RPBE predicts that a 3-atom W cluster on clean TiSi$_{2}$(001) in the C54 structure (lowest form found, unreacted with the surface) (remark: the same calculation in r2SCAN+rVV10 missed its lab check; rests on an intact structure that is metastable against reacting with the surface; the thin slab distorts; the surface is metastable, as it has a lower form) has an energy gain per atom on clustering of isolated adatoms (positive if clustering is favourable) of 1.01 eV, an energy to remove one atom from the cluster as an isolated adatom of 1.76 eV, a formation energy per atom relative to the bulk metal of 1.89 eV and an E$_{b}$/n relative to isolated gas-phase atoms (positive = bound) of 5.76 eV.
PBE0-D3(BJ)//ωB97X-D3(BJ) predicts that gaseous NiCl2 (name: nickel dichloride) (remark: not checked against measurements; this method's vertical and adiabatic electronic energies are in an impossible order, so at least one is poor) has an ionisation energy (vertical) of 11.06 eV.
r²SCAN + transition-state theory with a kT/h prefactor gives a normal As–As bond in the vicinity of the GaAs(001)/Al$_{2}$O$_{3}$ interface (GaAs with As termination) (1.0 Å into the GaAs from interface 1, the upper As-terminated (001) face of GaAs against Al2O3, total charge +1, reaction: among the atoms of As-H-As, a step that breaks As-As and As-H and forms As-As and As-H) (remark: one path at one site in one model; a more direct path may be much lower; not checked against measurements) a log10 k$_{f}$ (k$_{f}$ in s⁻¹, ZPE-corrected) at 125 °C of 5.1, a log10 k$_{f}$ (k$_{f}$ in s⁻¹, ZPE-corrected) at 400 °C of 8.5, a log10 of the ZPE-corrected reverse rate constant in s⁻¹ at 125 °C of 1.4 and a log10 of the ZPE-corrected reverse rate constant in s⁻¹ at 400 °C of 6.3.
HSE06 ΔSCF gives a Si atom (bonded to 1 H at 1.48 Å, 2 Si at 2.35 Å and 1 Ge at 2.39 Å; bonded to the added H; 1.6 Å into the Si0.75Ge0.25 from the Si0.75Ge0.25/SiO2 interface at the channel's upper face) at a Si vacancy with added 2 H (charge -1; spin moment 1 μB; 2.5 Å into the Si0.75Ge0.25 from the Si0.75Ge0.25/SiO2 interface at the channel's upper face) in a stack of HfO$_{2}$/SiO$_{2}$/Si$_{0.75}$Ge$_{0.25}$(001) (channel strained to Si) (remark: atoms' shifts narrowly missed their lab check; one small model of the interface; the alloy is an ordered stand-in; the mean of any spin-split line; the frozen core made Si's shifts 12% too large in test molecules) a ΔE$_{B}$(Si 2p) with respect to the mean E$_{B}$ inside the Si$_{0.75}$Ge$_{0.25}$ without the defect of -0.45 eV.
HSE06 predicts that an O atom (bonded to 2 Si at 1.63 to 1.66 Å with an angle of 133°; 3.6 Å from the defect's centre; 0.8 Å into the amorphous SiO2 from the Si/SiO2 interface at the channel's upper face) at a Si dangling bond (backed by three Si) (charge 0; spin moment 1 μB; 0.5 Å into the Si from the Si/SiO2 interface at the channel's upper face) in a stack of Al$_{2}$O$_{3}$ on SiO$_{2}$/Si(001) (remark: one small model of the interface) has a ground-state IAO charge of O of -0.90 e.
HSE06 predicts that S$_\text{O}$–C$_\text{Si}$ in low quartz (O$_{2}$Si) (in its lowest form at each charge) (remark: not checked against measurements) has a relaxation volume for q = +1, E$_{F}$ at the VBM of -5.8 Å^3 and a relaxation volume for q = +1, E$_{F}$ at the CBM of 11.0 Å^3.
HSE06-D3(BJ)//r²SCAN+rVV10 gives the etch step (*Ge)GeF3 + H2O(g) → *GeH + GeF3(OH)(g) (H2O breaking the last Ge-Ge back bond; once the site has reacted with 2 F2) on Ge(110) with a single fluorine atom chemisorbed on each first-layer germanium atom (1.36 nm² cell) (remark: its k-points omit Γ, so the gap may be too wide; may include the relief of strain in an etched pit; other bonds change too) a calculated electronic gap of the thin product slab (surface states included, no gas-phase products present) of 2.41 eV, an E$_{HOMO}$ of the reacted slab (E$_{vac}$ = 0, any gas product removed) of -7.85 eV and an E$_{LUMO}$ − E$_{vac}$ of the slab (after the step, any gaseous product desorbed) of -5.44 eV.
PBEsol on r²SCAN geometries gives Hf diffusing by the vacancy mechanism in cubic Al$_{3}$Sc (space group Pm-3m, No. 221) (starting from Hf on Al's site and a vacancy of Al, whose lowest pair has Hf moved to Sc's site) (remark: not checked against measurements; an upper bound; activation energies built on it missed their lab check) an E$_{m}$ (3D) of 1.31 eV and a highest saddle-point energy for solute jumps, relative to the most stable solute–vacancy pair of 0.79 eV.